PBEsol run on Co2Cu3Al3 (space group P-6m2), in the Rh2Cu3Al3 lattice finished: electronic density of states near the Fermi level (within about 0.2 eV) = 0.737 states/eV per atom, spin polarization ratio near the Fermi energy = -15.71 %, largest single-site spin moment (m_max) = 0.689 Bohr magnetons
SevenNet-l3i5 (machine-learned potential) run on Ta2NbN3 (space group P-6), +1% (0001) biaxial strain, out-of-plane dimension fixed finished: energy difference ΔE with respect to the unstrained lattice = 4.548 meV atom⁻¹, mean biaxial stress (tension positive) = 6.176 GPa
revPBE+D3(BJ) run on Ag (silver), [001] axis strained uniaxially by -1% finished: electronic density of states near the Fermi level (within about 0.2 eV) = 0.258 states/eV per atom, ⟨v_F⟩ = 14.50 10⁵ m/s, energy difference ΔE with respect to the unstrained lattice = 0.112 meV atom⁻¹, applied uniaxial stress (σ > 0 for tension) = -0.434 GPa
r²SCAN+rVV10 run on SbTaC2 (space group P3m1) (remark: doubtful: it includes the strain energy of another functional's geometry) finished: enthalpy of formation = 0.5 eV per atom
PBEsol+D3(BJ) run on LuInN2 (space group P4/mmm) finished: mean atomic volume = 13 A^3/atom
EAM (force field) run on Al3Co (space group Pm-3m) finished: minimum optical phonon frequency ω_min at the Γ point (imaginary modes negative) = 180.2 cm^-1
MACE-MPA-0 (machine-learned potential) run on Co9S8 (space group Fm-3m), +0.75% biaxial strain in the (001) plane finished: energy difference ΔE with respect to the unstrained lattice = 1.095 meV atom⁻¹, mean biaxial stress (tension positive) = 1.677 GPa
SevenNet-l3i5 (machine-learned potential) run on TiAlSb2 (space group P-4m2) finished: arithmetic mean of the Voigt and Reuss shear moduli = 9.24 GPa, Hill-averaged Young's modulus = 26.05 GPa, elastic modulus C11 = 55.32 GPa, elastic modulus C12 = 36.90 GPa, elastic modulus C13 = 49.15 GPa, elastic modulus C33 = 70.67 GPa
Stillinger-Weber (force field) run on Zn3S2Se (space group P3m1), (0001) plane strained biaxially by +2.4% finished: mean atomic volume = 21 A^3/atom
PBE run on Fe6GaBi (space group P-6m2), ISPIN = 1 finished: electronic density of states near the Fermi level (within about 0.2 eV) = 2.512 states/eV per atom
HSE06@PBE run on PbHfS3 (space group Pnma), -1.5% strain along the [010] axis, no transverse cell relaxation finished: theoretical VBM–CBM gap = 2.3 eV
rev-vdW-DF2 run on Ga3AlB2N6 (space group Amm2) finished: lattice parameter a = 6.828 Å, b lattice parameter = 2.990 Å, c = 15.72 Å, density ρ = 3.537 g cm⁻³, ⟨d_NN⟩ = 1.670 Å